r2SCAN run on Ta (P4_2/mnm, #136), C_i, ground-state configuration, C adjacent to 7 Ta finished: ħω_min of the three C normal modes (frozen host) = 45 meV, ħω_2 of C in the frozen host (ω1 ≤ ω2 ≤ ω3) = 53 meV, highest of the three localised-mode energies of carbon (frozen host) = 104 meV
r2SCAN run on TaN (P-62m), interstitial C, another low site, C takes a site of N and pushes that atom out, C next to 5 Ta, host N displaced off the lattice sites, 0.02 Å from the nearest ideal N site, displaced host atom 3.9 Å away finished: ħω_min of the three C normal modes (frozen host) = 86 meV, ħω_2 of C in the frozen host (ω1 ≤ ω2 ≤ ω3) = 86 meV, highest of the three localised-mode energies of carbon (frozen host) = 93 meV
r2SCAN run on Ti5Si3 (P6_3/mcm, #193), carbon trapped by the titanium vacancy, most stable of the nonequivalent Ti vacancy sites, C neighboring 5 Ti finished: ħω_min of the three C normal modes (frozen host) = 51 meV, ħω_2 of C in the frozen host (ω1 ≤ ω2 ≤ ω3) = 65 meV, highest of the three localised-mode energies of carbon (frozen host) = 65 meV
r2SCAN run on NbN (P-6m2, #187), migration of the C interstitial, C on the N site with that atom kicked out in the ground state, at the highest saddle point for 3D diffusion, where C has 3 Nb and 4 N neighbors finished: vibrational quantum of C for the lower of two modes orthogonal to the reaction coordinate (rigid host) = 83 meV, higher C vibrational frequency ħω normal to the jump path in a rigid host lattice = 122 meV
r2SCAN run on Au (Fm-3m, #225), one carbon atom captured by a single vacancy, C coordinated by 5 Au finished: ħω_min of the three C normal modes (frozen host) = 55 meV, ħω_2 of C in the frozen host (ω1 ≤ ω2 ≤ ω3) = 55 meV, highest of the three localised-mode energies of carbon (frozen host) = 57 meV
r2SCAN run on WN (Pm-3m, #221), carbon trapped by the tungsten vacancy, C coordinated by 5 W finished: ħω_min of the three C normal modes (frozen host) = 69 meV, ħω_2 of C in the frozen host (ω1 ≤ ω2 ≤ ω3) = 92 meV, highest of the three localised-mode energies of carbon (frozen host) = 92 meV
r2SCAN run on HfB2 (P6/mmm), C migration by the interstitial mechanism, at the highest saddle for diffusion in three dimensions, C next to 2 B and 2 Hf finished: vibrational quantum of C for the lower of two modes orthogonal to the reaction coordinate (rigid host) = 81 meV, higher C vibrational frequency ħω normal to the jump path in a rigid host lattice = 124 meV